Simulation summary

At the SevenNet-0 (machine-learned potential) level, the neutral point defect Vac(N) (site 6 of 8) in Sn3GeSi2N8 in Pm (vs. pure elements, 28 atoms/cell) shows a defect formation enthalpy ΔH_f of 0.47 eV.

At the DFT (PBEsol) level, CaHgAs in P-62m shows an enthalpy of formation of -0.67 eV atom⁻¹.

According to PET-OMat-S (machine-learned potential), a (11-20)-oriented surface of ordered Zr0.5Ti0.5N in P-6m2 (t_film = 7.6 Å) has an E_surf of 2.08 J/m^2.

According to r2SCAN+SOC, a (100)-oriented surface of HfPtGe2 in Pmn21 (t_film = 7.6 Å) (remark: doubtful: it includes the strain energy of another functional's geometry) has an E_surf of 1.49 J/m^2.

According to PBEsol+D3, the point defect Hg(In) (7-fold site) in Cd3In2SnO8 in P1 (1 in every 4 substituted) has a total spin magnetic moment of the cell of 0.982 μB and a highest spin magnetic moment among all atomic sites of 0.168 μB.

At the r2SCAN+D3(BJ) level, a free-standing 2D crystal of SnSTe in P3m1 (layer count 3) shows a computed energy band gap of 0.00 eV.

According to MS2, a (110)-oriented surface of NbAs2 (niobium diarsenide) in C2/m (t_film = 9.3 Å) has a density of states within about 0.2 eV of the Fermi energy of 0.402 states/eV per atom.

According to DFT (PBEsol), Ru substituting for Ir (next to 8 Al, 4 Cu and 2 Ir) in Ir3CoCu2Al6 in Amm2 (16.7% Ru) has a cell parameter a of 5.908 Å, a b-axis lattice constant of 4.166 Å, a length of lattice vector c of 12.55 Å, an average bond length at the dopant site (14 nearest neighbors) of 2.716 Å and a change in average atomic volume of -0.186 %.

According to r2SCAN meta-GGA, a (10-10)-oriented film of MoP (molybdenum phosphide) (approx. thickness 14 Å, C instead of the outermost P) has a computed energy band gap of 0.00 eV.

According to PW91, a (11-20)-oriented surface of ordered Ga0.5Al0.5P in P3m1 (t_film = 9.7 Å) has an electron affinity (EA) of 3.85 eV.

At the DFT (PBE) level, a (110)-oriented surface of cubic lutetium dihydride (t_film = 7.1 Å) shows a work function φ of 1.99 eV.

At the r2SCAN meta-GGA level, Hf3S3Te2Se in P31m (remark: doubtful: it includes the strain energy of another functional's geometry) shows an enthalpy of formation of -1.48 eV atom⁻¹.

At the DFT (PBEsol) level, a (11-20)-oriented surface of Si2CGe in P3m1 (t_film = 6.9 Å) shows a mean distance to the closest neighbouring atom of 2.039 Å, a height difference between the highest and lowest nuclei in the film of 6.843 Å and a shortest nearest-neighbor distance of 1.770 Å.

At the PBE+D3(BJ) level, a free-standing 2D crystal of Zr3SnS8 in P-3m1 (layer count 3) shows an energy of cleavage of 0.41 J/m^2.

At the DFT (PBEsol) level, Na2MnCoAs2 in P-4m2 shows a density of states within about 0.4 eV of the Fermi energy of 0.577 states/eV per atom and a spin polarisation near the Fermi level of 0.93 %.

At the DFT (PBEsol) level, a (10-10)-oriented film of AuCuSn2 (approx. thickness 7 Å, Sb instead of the outermost Sn) shows a density of states within about 0.2 eV of the Fermi energy of 0.419 states/eV per atom.

According to PET-MAD-S 1.6 (machine-learned potential), ordered Si0.1Ge0.9 in Cm has a mean atomic volume of 22.6 Å³/atom.

According to rev-vdW-DF2, a free-standing 2D crystal of SnBiSbTe4 in C2/m (thickness 1 layer) has an electron affinity (EA) of 4.49 eV.

According to r2SCAN meta-GGA, ZrTa3C4 in P21/m has a mean atomic volume of 11.5 Å³/atom.

According to DFT (PBE), S substituting for Te (next to 2 Hf and 1 Te) in a sheet of HfTe5 (5% S) (remark: doubtful: the k-points may have missed a band edge, or a crossing of bands) has an E_vac − E_VBM of 4.41 eV.

At the DFT-LDA level, a (11-20)-oriented surface of ZnSiN2 (zinc silicon nitride) in P3m1 (t_film = 7.6 Å) shows a computed energy band gap of 1.22 eV.

At the optB86b-vdW level, a free-standing 2D crystal of ordered SnS1.5Se0.5 in Cm (layer count 3) (remark: doubtful) shows an electron affinity (EA) of 5.27 eV.

According to DFT (PBE), Ti4CS in F222 has a mean atomic volume of 15.5 Å³/atom.

At the DFT (PBEsol) level, Ni6In2BiSb in P2 shows a cell parameter a of 4.159 Å, a b-axis lattice constant of 7.303 Å and a length of lattice vector c of 5.128 Å.